Simulation summary

α-quartz silicon(IV) oxide (P3<sub>2</sub>21), F interstitial defect adjacent to N on the O site, +1 charge state, S = 1/2, symmetry close to C1 | DD-PBE0 on HSE06 geometries | N↑ − N↓ summed over all F atoms: 0.13 electrons | N↑ − N↓ summed over all N atoms: 0.82 electrons | N↑ − N↓ summed over all O atoms: 0.06 electrons | N↑ − N↓ summed over all Si atoms: -0.01 electrons
hydrogenated amorphous silicon carbonitride (a-SiCN:H, 39 at.% H, Si<sub>36</sub>N<sub>22</sub>C<sub>28</sub>H<sub>54</sub> cell), reaction Si-CH3 + H2S → Si-SH + CH4 of one molecule with one Si-CH3 bond, single representative site, bond length 1.85 Å, nearest neighbors 1 H, 2 N and 1 C for the attacked Si and 3 H and 1 Si for the leaving C, whose other bonds lie at 110°, 111° and 111° to the breaking bond | PBE0-D3(BJ) on r²SCAN+rVV10 geometries (remark: not checked against measurements; the glass is a bond-switching model) | encounter complex energy relative to the infinitely separated molecule and glass: -0.49 eV
wurtzite GaN co-doped with Ca (33.3% of cation sites) and Ta (16.7% of cation sites), stress-free, Ga<sub>24</sub>Ca<sub>16</sub>Ta<sub>8</sub>N<sub>48</sub> SQS supercell, one configuration, monodomain | GGA-PBEsol (remark: the same calculation in r2SCAN+rVV10 missed its lab check; uncertain, as one strain is very soft) | 31 component of the piezoelectric strain tensor d: -8.1 pm/V | 15 component of the piezoelectric strain tensor d: -6.7 pm/V
AlCl adlayer on Al-terminated RuAl(100), slab cell with a surface area of 1.07 nm² | RPBE//rev-vdW-DF2 (remark: not checked against measurements; at best metastable in rev-vdW-DF2) | E<sub>ads</sub> per adsorbate at 11.2 nm⁻² (average, negative = bound): -0.89 eV